Simulation summary

[DFT-r2SCAN] EuPdAl4Si2 in P4/mmm: magnetization = 0.56 T, spin polarization at the Fermi level = 20 %
[DFT-r2SCAN] Ti₂Mn₃Ge in R3̄m: magnetization = 0.14 T, spin polarization at the Fermi level = 10 %
[r²SCAN+U] CaCrF₆ in Fm3̄m: magnetization = 0.17 T
[r²SCAN+rVV10] K2U2ZrS6 in C2/m: magnetization = 0.23 T, spin polarization at the Fermi level = 100 %
[DFT-r2SCAN] La₅Ga₂Te in I4/mcm: magnetization = 0.059 T, spin polarization at the Fermi level = 10 %
[r²SCAN+rVV10] Tl2Rh2USe6 in C2/m: magnetization = 0.081 T, spin polarization at the Fermi level = 61 %
[DFT-r2SCAN] LaNi₄Pd in Cmmm: magnetization = 0.22 T, spin polarization at the Fermi level = -60 %
[DFT-r2SCAN] CuMgF6 in P312: magnetization = 0.13 T
[r²SCAN+U] Ba₂CaCuMn₂F₁₄ in C2/c: magnetization = 0.30 T
[DFT-r2SCAN] YMgGe in Pnma: magnetization = 0.10 T, spin polarization at the Fermi level = 1 %
[DFT-r2SCAN] Ti₃Fe₈Pt in P3m1: magnetization = 1.18 T, spin polarization at the Fermi level = -33 %
[r²SCAN+U] CuCrO3 in C2/m: magnetization = 0.24 T, spin polarization at the Fermi level = 100 %
[DFT-r2SCAN] SrEuCu₂Se₂F₂ in P4mm: magnetization = 0.57 T
[DFT-r2SCAN] BaMoFeP₂ in I4̄m2: magnetization = 0.29 T, spin polarization at the Fermi level = -40 %
[DFT-r2SCAN] Sc2HfNi9 in P63/mmc: magnetization = 0.072 T, spin polarization at the Fermi level = -27 %
[DFT-r2SCAN] Ti₅AuSn₃ in Ima2: magnetization = 0.023 T, spin polarization at the Fermi level = 1 %
[DFT-r2SCAN] Ti12IrIn3 in P4/mmm: magnetization = 0.58 T, spin polarization at the Fermi level = 30 %
[DFT-r2SCAN] FeRh4CuIn2 in P4/mmm: magnetization = 0.48 T, spin polarization at the Fermi level = -40 %
[r²SCAN+rVV10] C22H16CuN10O6 in P-1: magnetization = 0.022 T
[DFT-r2SCAN] TiNbMn₂ in Fm3̄m: magnetization = 0.13 T, spin polarization at the Fermi level = -44 %
[r²SCAN+rVV10] CuC₅O₂N₂H₃Br in Pmc2₁: magnetization = 0.070 T, spin polarization at the Fermi level = -100 %
[DFT-r2SCAN] Fr₂RbRuF₆ in Fm3̄m: magnetization = 0.057 T
[r²SCAN+U] LiCuMnO₄ in Imma: magnetization = 0.17 T
[DFT-r2SCAN] Nb₂Ni₃Ge in P6₃/mmc: magnetization = 0.45 T, spin polarization at the Fermi level = 9 %